First-principles data

| formula | space group | system | functional | ΔE_f [eV/atom] | lab value |
|---|---|---|---|---|---|
| α-Sr3(PO4)2 | R-3m | - | HSE | -3.01 | formation enthalpy = -980 kcal/mol (298 K) |
| Sc5Te4 | I4/m | no spin | r²SCAN | -1.14 | - |
| Ga2O6Sr3 | I4/mmm | - | r2SCAN0 | -2.67 | - |
| BaLa2Y2O7 | Cmc21 | - | HSE | -3.44 | - |
| Ti3HgC2 | P63/mmc | - | r²SCAN | -0.81 | - |
| AuGa5Ti6 | Immm | - | r²SCAN | -0.52 | - |
| Rb3In2Sb3 | Cmcm | - | r2SCAN+rVV10 | -0.50 | - |
| NbNiGe | Pnma | - | r²SCAN | -0.53 | - |
| Ag3AsSe4 | Pmn21 | - | r2SCAN+rVV10 | -0.09 | - |
| ZnSnSbP | Cc | - | r2SCAN+rVV10 | -0.15 | - |
| SrB2S4 | P21/c | - | r²SCAN | -1.10 | - |
| ScVO3 | R-3 | - | r2SCAN+U | -3.19 | - |